First-principles data

* HfCo2Ga (space group Fm-3m), -1% uniaxial strain along [111]: revTPSS density of electronic states g(E) within roughly 0.2 eV on either side of the Fermi level 0.350 states/eV per atom, average band velocity magnitude at EF 3.978 10⁵ m/s, DOS spin polarization near EF 91.84 %, maximum spin magnetic moment on a single atom 0.610 μ_B
* Cu₂MoBr₆ (space group No. 148), (0001) in-plane biaxial strain of +2.4%: HSE06+D3(BJ) maximum spin magnetic moment on a single atom 1.676 μ_B, strain energy per atom 6.058 meV per atom, mean in-plane normal stress in the tension-positive convention 1.526 GPa
* AlBN₂ (space group No. 156): GGA-PBEsol volume per atom 8.2 Å^3/atom
* Ba₂HgGe (space group No. 225), lattice parameters set to Sr₂HgGe values: GGA-PBEsol density of electronic states g(E) within roughly 0.2 eV on either side of the Fermi level 0.140 states/eV per atom
* CaSn₅Te₆ (space group No. 12): WC CBM effective mass 0.13 mₑ
* Ba2CuAuO4 (space group P4/mmm): HSE volume per atom 17.1 Å^3/atom
* wurtzite MgTe (space group P63mc), -2% uniaxial strain along [11-20]: DD-PBE0 calculated direct band gap 3.622 eV [expt.: unstrained MgTe (β, wurtzite, P63mc): band gap = 3.49 eV (direct)]
* NaRhGa (space group No. 129): r²SCAN density of electronic states g(E) within roughly 0.2 eV on either side of the Fermi level 0.312 states/eV per atom, Hill shear modulus 18.47 GPa, isotropic Young's modulus in the Voigt–Reuss–Hill (VRH) scheme 47.91 GPa, elastic stiffness coefficient c11 124.8 GPa, elastic stiffness coefficient c12 27.63 GPa, elastic stiffness coefficient c13 13.43 GPa
* ordered Ba₀.₇₅Sr₀.₂₅O₂ (space group No. 44): r²SCAN speed of sound (shear waves, polycrystal) 1.774 km/s, Debye temperature from elastic constants 218.9 K
* ordered Ti₀.₅Hf₀.₅Zn₂ (space group No. 216): r²SCAN density 8.732 g cm⁻³, average nearest-neighbor distance 2.685 Å, lattice parameter a 7.186 Å, avg. NN distance at the Hf site (16 neighbors) 3.013 Å
* Ba2N2F (space group C2/c), +2% biaxial strain in the (001) plane: LDA calculated energy gap 0.00 eV
* PdCu2Ga (space group P4/mmm): LDA (remark: doubtful: differences from other cells or methods may come from unequal k-meshes, smearings or other settings) lowest Γ-point phonon frequency excluding acoustic modes (imaginary reported as negative) 138.7 1/cm